Computed values

Task: estimate the r2SCAN+rVV10 shifted to the HSE06 gap result for monoclinic PdSb2S4 (P2_1/c, monoclinic).
Answer: refractive index at long wavelengths 3.20, electronic permittivity 10.2, refractive index at 589 nm 3.93, birefringence at long wavelengths 0.417, birefringence at 589 nm 0.873 and onset of direct absorption at 1 per μm 1.69 eV

Task: estimate the r2SCAN+rVV10 shifted to the HSE06 gap result for Ag2CdSiSe4 (I-42m).
Answer: refractive index at long wavelengths 2.61, electronic permittivity 6.80, refractive index at 589 nm 2.85, birefringence at long wavelengths 0.044, birefringence at 589 nm 0.208 and onset of direct absorption at 1 per μm 1.51 eV

Task: estimate the r2SCAN+U shifted to the HSE06 gap result for orthorhombic Co2MgNaF8 (Cmmm, orthorhombic).
Answer: refractive index at long wavelengths 2.39, electronic permittivity 5.73, refractive index at 589 nm 1.44, birefringence at long wavelengths 2.041, birefringence at 589 nm 0.425 and onset of direct absorption at 1 per μm 0.61 eV

Task: estimate the r2SCAN+rVV10 shifted to the HSE06 gap result for orthorhombic SnFeAg2Se4 (Pmn2_1, orthorhombic).
Answer: refractive index at long wavelengths 3.04, electronic permittivity 9.24, refractive index at 589 nm 3.02, birefringence at long wavelengths 0.148, birefringence at 589 nm 0.628 and onset of direct absorption at 1 per μm 1.02 eV

Q: What does r2SCAN+U shifted to the HSE06 gap give for rhombohedral V6CrSb3O24 (R3, rhombohedral)?
A: The refractive index at long wavelengths is 1.93, the electronic permittivity is 3.73, the refractive index at 589 nm is 1.99, the birefringence at long wavelengths is 0.009, the birefringence at 589 nm is 0.010 and the Abbe number is 21.

Task: estimate the r2SCAN shifted to the HSE06 gap result for tetragonal ordered BaZr0.75Ti0.25O3 (P4/mmm, tetragonal).
Answer: refractive index at long wavelengths 2.09, electronic permittivity 4.38, refractive index at 589 nm 2.15, birefringence at long wavelengths 0.006, birefringence at 589 nm 0.004 and Abbe number 27

Q: What does r2SCAN shifted to the HSE06 gap give for Ba2HfTiN4 (P4mm)?
A: The refractive index at long wavelengths is 2.57, the electronic permittivity is 6.58, the refractive index at 589 nm is 2.80, the birefringence at long wavelengths is 0.069, the birefringence at 589 nm is 0.000 and the onset of direct absorption at 1 per μm is 1.98 eV.

Task: estimate the r2SCAN shifted to the HSE06 gap result for orthorhombic CuNd2KS4 (Cmcm, orthorhombic).
Answer: refractive index at long wavelengths 2.38, electronic permittivity 5.67, refractive index at 589 nm 2.56, birefringence at long wavelengths 0.146, birefringence at 589 nm 0.191 and onset of direct absorption at 1 per μm 2.33 eV

Q: What does r2SCAN+U shifted to the HSE06 gap give for monoclinic UAgK2Cl8 (P2/m, monoclinic)?
A: The refractive index at long wavelengths is 1.71, the electronic permittivity is 2.91, the refractive index at 589 nm is 2.06, the birefringence at long wavelengths is 0.097, the birefringence at 589 nm is 0.922 and the onset of direct absorption at 1 per μm is 2.07 eV.

Q: What does r2SCAN+rVV10 shifted to the HSE06 gap give for orthorhombic MnRa2As2 (Ibam, orthorhombic)?
A: The refractive index at long wavelengths is 3.00, the electronic permittivity is 9.01, the refractive index at 589 nm is 3.81, the birefringence at long wavelengths is 0.228, the birefringence at 589 nm is 0.625 and the onset of direct absorption at 1 per μm is 1.51 eV.

Task: estimate the r2SCAN shifted to the HSE06 gap result for orthorhombic DyAsTe (Pnma, orthorhombic).
Answer: refractive index at long wavelengths 4.15, electronic permittivity 17.2, refractive index at 589 nm 4.40, birefringence at long wavelengths 0.584, birefringence at 589 nm 1.135 and onset of direct absorption at 1 per μm 0.60 eV

Q: What does r2SCAN+rVV10 shifted to the HSE06 gap give for trigonal Cu6Cs4S5 (P31m, trigonal)?
A: The refractive index at long wavelengths is 2.03, the electronic permittivity is 4.11, the refractive index at 589 nm is 2.15, the birefringence at long wavelengths is 0.123, the birefringence at 589 nm is 0.192 and the Abbe number is 9.9.

Task: estimate the r2SCAN+rVV10 shifted to the HSE06 gap result for triclinic C24H21F2NO3 (P1, triclinic).
Answer: refractive index at long wavelengths 1.75, electronic permittivity 3.08, refractive index at 589 nm 1.80, birefringence at long wavelengths 0.249, birefringence at 589 nm 0.280 and Abbe number 24

Q: What does r2SCAN+rVV10 shifted to the HSE06 gap give for orthorhombic AuYSrTe2S (Cmcm, orthorhombic)?
A: The refractive index at long wavelengths is 2.91, the electronic permittivity is 8.48, the refractive index at 589 nm is 3.42, the birefringence at long wavelengths is 0.128, the birefringence at 589 nm is 0.310 and the onset of direct absorption at 1 per μm is 1.93 eV.

Task: estimate the r2SCAN+U shifted to the HSE06 gap result for NiC2O4 (P21/c).
Answer: refractive index at long wavelengths 1.80, electronic permittivity 3.24, refractive index at 589 nm 1.83, birefringence at long wavelengths 0.309, birefringence at 589 nm 0.328 and Abbe number 37

Q: What does r2SCAN shifted to the HSE06 gap give for tetragonal ZnLaPO (P4/nmm, tetragonal)?
A: The refractive index at long wavelengths is 2.82, the electronic permittivity is 7.95, the refractive index at 589 nm is 3.08, the birefringence at long wavelengths is 0.186, the birefringence at 589 nm is 0.276 and the onset of direct absorption at 1 per μm is 2.65 eV.